Simulation summary

| compound | case | theory | result |
|---|---|---|---|
| the transition state of the gas-phase oxidative addition Pt(CH3)2(cod) + GeH4 → PtH(GeH3)(CH3)2(cod) | singlet path; cod: 1,5-cyclooctadiene | ωB97X-D3(BJ) | length of the Ge-H bond being cleaved 1.65 Å; MBO of the breaking Ge–H bond 0.67; forming Pt–Ge bond length 2.71 Å; forming-bond Pt-Ge Mayer BO 0.36; forming Pt–H bond length 1.79 Å; forming-bond Pt-H Mayer BO 0.26 |
| first transition state in the aqueous oxidation of the Ge-H bond of Ge(GeH3)(OH)2-H (a cluster model of germanium) by H2O2 | 3 further explicit waters, etchant at 1 mol/L, multistep oxidation; at this point: Ge-O forms and 2 H transfers | B3LYP-D4/C-PCM | internuclear distance of the scissile Ge–H bond to the leaving group 1.540 Å; absolute value of the imaginary frequency 727 cm⁻¹; forming Ge–O bond distance 2.123 Å; ∠(forming bond, bond to LG) 80 degrees |
| an intermediate of the gas-phase oxidative addition Mo(CO)5 + GeH4 → MoH(GeH3)(CO)5 | singlet, with both the old and the new bonds | ωB97X-D3(BJ) | Ge–H distance (bond broken in the reaction) 1.65 Å; Ge–H Mayer BO (bond cleaved in the reaction) 0.54; Mo-Ge internuclear distance for the bond formed in going from reactants to products 2.82 Å; molybdenum-germanium bond order from Mayer analysis for the bond that the reaction forms 0.40; Mo-H internuclear distance for the bond formed in going from reactants to products 1.85 Å; molybdenum-hydrogen bond order from Mayer analysis for the bond that the reaction forms 0.38 |
| transition state in the aqueous cleavage of the Ge-H bond of GeH3-H by HF2⁻ with NH4⁺ | 3 further explicit waters, etchant at 1 mol/L, its parts already together, direct path with no adduct; at this point: Ge-F forms, Ge-H breaks and H transfer | B3LYP-D4/C-PCM | internuclear distance of the scissile Ge–H bond to the leaving group 1.892 Å; absolute value of the imaginary frequency 622 cm⁻¹; forming Ge–F bond distance 1.976 Å; ∠(forming bond, bond to LG) 178 degrees |
| prereactive complex in the gas-phase abstraction reaction of O atoms with GeH4 forming GeH3 and OH | triplet | ωB97X-D3(BJ) | Ge–H distance (bond broken in the reaction) 1.54 Å; Ge–H Mayer BO (bond cleaved in the reaction) 0.96; O-H internuclear distance for the bond formed in going from reactants to products 2.82 Å; oxygen-hydrogen bond order from Mayer analysis for the bond that the reaction forms 0.00 |